Q: What does DFT (r2SCAN) give for a Zn atom (neighbours O at 1.87, 1.91 and 1.93 Å; nearest metal Ga at 3.16 Å; 2.49 Å from the defect) at interstitial H (charge 0; as H on metal; nearest metals Zn at 1.7 Å, In at 2.2 Å, Zn at 2.5 Å, Ga at 2.8 Å and In at 3.1 Å) in amorphous InGaZnO4 of low density (5.24 g/cm³) (remark: a learned potential made the glass; the structure isn't a minimum in HSE06; the isotropic part lacks core polarization; this form is never the stable one in HSE06)?
A: The a_iso(⁶⁷Zn) is -8.0 MHz, the smallest-magnitude principal value of the ⁶⁷Zn hyperfine tensor is -7.3 MHz, the intermediate-magnitude ⁶⁷Zn A-tensor principal component is -8.0 MHz and the ⁶⁷Zn HFC tensor principal value of greatest magnitude is -8.6 MHz.